crystalline RhRu/a-Al₂O₃, interfacial oxygen 4.5 nm⁻² / r2SCAN with HSE06 band edges (remark: a learned potential made the glass; doubtful) / Schottky barrier height for holes: 2.907 eV
film of ScPd on AlAs(001) / r2SCAN with HSE06 band edges (remark: this method failed its lab check) / Schottky barrier height for electrons: 0.62 eV / Schottky barrier height for holes: 1.37 eV
Pmn2₁ Cu₂MgSiSe₄(010) on an I4̄2d CuInS₂(101) substrate / r2SCAN+rVV10 with HSE06 band edges / valence-band edge of Cu₂MgSiSe₄ above that of CuInS₂: -0.17 eV / conduction-band edge of Cu₂MgSiSe₄ above that of CuInS₂: 0.76 eV
largely disordered OsZr on amorphous ZrO2 / r2SCAN meta-GGA (remark: a learned potential made the glass; this method failed its lab check) / effective work function: 3.758 eV
Ni(111) on BaWO₄(001) / r2SCAN+rVV10 (remark: this method failed a lab check: a work of adhesion's change between two substrates) / work of separation W_sep: 0.75 J/m² / work of adhesion Wad (at most 2γ_metal): 0.75 J/m² / wetting angle θ: 134 °
Cmcm NbB(001) on P6₃/mmc SrCuAs(101̄0) / r2SCAN+rVV10 with HSE06 band edges (remark: this method failed a lab check: a barrier's change between two metals on one substrate) / Schottky barrier height for electrons: 0.54 eV / Schottky barrier height for holes: -0.02 eV
Pbam Ti9Se2(010) on Fm-3m MgO(100) / r2SCAN+rVV10 (remark: this method failed a lab check: work of separation) / work of separation W_sep: 0.96 J/m²
Cu2Sb on ZnO(10-10) / r2SCAN meta-GGA / interfacial energy per unit area (γ_int): 1.07 J/m²
film of Cr on O-terminated diamond(100) / r2SCAN meta-GGA / interfacial energy per unit area (γ_int): -2.30 J/m²
P2₁ Te₂O₅(001) with a F4̄3m InP(110) overlayer / r2SCAN+rVV10 / work of separation W_sep: 0.85 J/m² / shortest interatomic distance across the interface: 1.62 Å / interfacial dipole: -0.64 eV
film of PtSi on Si(110), with segregated Sb / r2SCAN with HSE06 band edges (remark: this method failed its lab check) / Schottky barrier height for electrons: 0.47 eV / Schottky barrier height for holes: 0.65 eV
Co₃Pt/a-SiO₂ / r2SCAN with HSE06 band edges (remark: a learned potential made the glass; doubtful) / Schottky barrier height for holes: 4.731 eV
Ca0.5Pb0.5TiO3/KNbO3 on SrTiO3(001) / a dielectric-dependent hybrid + SOC / valence-band edge of Ca₀.₅Pb₀.₅TiO₃ above that of KNbO₃: 1.346 eV / calculated bandgap of Ca₀.₅Pb₀.₅TiO₃: 2.259 eV / calculated bandgap of KNbO₃: 2.983 eV
R3̄c Ni₃C(101̄4) with a R3̄m Sb(0001) overlayer / r2SCAN+rVV10 / work of separation W_sep: 2.73 J/m² / shortest interatomic distance across the interface: 2.49 Å / contact potential difference V_CPD: -0.23 eV
F4̄3m ZnTe(110) with a P6₃/mmc PtSb(101̄1) overlayer / r2SCAN+rVV10 / shortest interatomic distance across the interface: 2.49 Å / interfacial dipole: 0.40 eV
Zr3Si2 on Si(001), with segregated Pt / r2SCAN with HSE06 band edges (remark: this method failed its lab check) / Schottky barrier height for electrons: 0.33 eV / Schottky barrier height for holes: 0.79 eV